When UBa2Rb3Te6 (C2/m, No. 12) is calculated with r2SCAN+rVV10, the electron DOS mass m_de is 7.5 m0, the effective conduction band density of states (300 K) is 5.1e+20 per cm³, the gap to the next-higher conduction band in the same spin channel is 0.00 eV, the effective hole mass is 2.1 m0, the density-of-states mass m_d* for holes is 4.2 m0 and the N_v at 300 K is 2.2e+20 per cm³. We ran DFT (r2SCAN) on GaInCa2S5 (Cmc21, No. 36) and found that its energy above hull (E_hull) is 37 meV atom⁻¹, its cohesive energy of the solid is 4.20 eV per atom and its volumetric mass density is 3.63 g/cc. When Rh4TiLa2Ge3 (P-4m2, No. 115) is calculated with DFT (r2SCAN), the wavelength at the reflectance minimum is 650 nm and the reflectance at the local minimum of the reflection spectrum is 47 %. We ran DFT (r2SCAN) on Mo3WV3 (P21/m, No. 11) and found that its interband imaginary permittivity ε″ at 0.5 eV is 99, its interband imaginary permittivity ε″ at 0.75 eV is 54, its interband imaginary permittivity ε″ at 1 eV is 41, its interband imaginary permittivity ε″ at 1.25 eV is 38, its interband imaginary permittivity ε″ at 1.5 eV is 33 and its interband imaginary permittivity ε″ at 2 eV is 27.